DFT results

PBE run on PtNiGeSi [Pm, No. 6], +1% biaxial strain in the (100) plane finished: near-Fermi-level density of states (DOS, window half-width ≈ 0.2 eV) = 0.306 states/eV per atom, strain energy per atom = 1.989 meV/atom, average in-plane stress (tensile positive) = 1.956 GPa
PBEsol run on PdPtAsI, 2D form finished: near-Fermi-level density of states (DOS, window half-width ≈ 0.2 eV) = 0.408 states/eV per atom